DFT results

PBEsol predicts that Ru₃Rh₂Al₅ (P4/mmm) ((100)-plane biaxial strain: -2%) (remark: doubtful: the k-mesh, or the interpolation on it, may be too coarse) has an electronic DOS g(E_F) of 0.559 states/eV per atom. PBE gives GeSi5 (Imm2) (+3% uniaxial strain along [001]) (remark: without LO-TO splitting) a top zone-centre optical mode of 489 cm^-1. PET-OMat-S (machine-learned potential) predicts that MoN (I4/mmm) (remark: doubtful: it includes the strain energy of another functional's geometry) has an E_form of -0.3 eV/atom. As measured, MoN (phase not stated) has a formation enthalpy of -70 kJ/mol. PET-OMat-S (machine-learned potential) gives GaAl₂Sb₃ (Imm2) (remark: without LO-TO splitting) a top zone-centre optical mode of 306 cm^-1. PET-OMat-S (machine-learned potential) predicts that HgZn₂Sn (F-43m) (remark: without LO-TO splitting) has a top zone-centre optical mode of 74 cm^-1. WC gives MgZnO₂ (P3m1) ((0001)-plane biaxial strain: -2%) a ΔE vs. the undeformed cell of 6.192 meV/atom and a mean in-plane normal stress in the tension-positive convention of -4.284 GPa. PBE gives Cu₂TeSe (P-6m2) an E_form of 0.0 eV/atom. PW91 gives FeRu (Pm-3m) an average volume per atom of 13 Å^3/atom. PBE predicts that HfVO₄ (P-4m2) (remark: doubtful: it includes the strain energy of another functional's geometry) has an E_form of -2.8 eV/atom. PET-MAD-S 1.6 (machine-learned potential) gives SnCdSeTe (P4/mmm) a wavenumber of the lowest-lying optical phonon at the Brillouin zone centre (negative if imaginary) of -65.68 cm^-1. r2SCAN predicts that Ru₃Ir (P-3m1) (ε_biax = +2% in the (11-20) plane, all other strains zero) has a near-Fermi-level density of states (DOS, window half-width ≈ 0.2 eV) of 0.863 states/eV per atom, a ΔE vs. the undeformed cell of 27.11 meV/atom and a mean in-plane normal stress in the tension-positive convention of 15.26 GPa. SevenNet-0 (machine-learned potential) gives ScInN₂ (C2/m) an average volume per atom of 12 Å^3/atom. PBE predicts that Pr₃Ni₃Bi₄ (I-43d) has an average volume per atom of 24 Å^3/atom. GFN1-xTB (tight binding) gives AlGa2As3 (P3m1) a G_VRH of 28.55 GPa, a Hill Young's modulus E_H of 73.54 GPa, a Hill-averaged Poisson ratio of 0.288, a Vickers hardness predicted by an empirical model of 4.311 GPa, a longitudinal wave speed c_L in a polycrystal of 4.534 km/s and a transverse sound velocity v_t of the polycrystalline aggregate of 2.474 km/s. PBE gives HfZr₃O₈ (C222) ((100)-plane biaxial strain: +3%) a directionally averaged hole effective mass (harmonic mean) of 2.055 m0, a ΔE vs. the undeformed cell of 13.29 meV/atom and a mean in-plane normal stress in the tension-positive convention of 4.884 GPa. PBE gives Sc3Ta3Cd2 (P-4m2) (+1% biaxial strain in the (100) plane) an average volume per atom of 20 Å^3/atom.